Calculated properties

crystal & symmetry & method & average volume per atom [Å³/atom] \\
\hline
1T-TiSSe & P3m1, no. 156 & rev-vdW-DF2 & 20.2 \\